## tetragonal Ge₂CSi₅ (space group I4̄, tetragonal)
HSE results
V/N: 17.6 Å3/atom

## La2Co4Sb3As (space group Amm2)
r²SCAN results
V/N: 19.7 Å3/atom

## In3PAsSb (space group Imm2)
r2SCAN+D3(BJ)-ATM+SOC results
V/N: 29.3 Å3/atom

## monoclinic In₃Al₃P₅As (space group Cm, monoclinic)
r²SCAN results
V/N: 23.4 Å3/atom